[r2SCAN] BiCuF6 [Fm-3m]: magnetization M = 0.00 μB per atom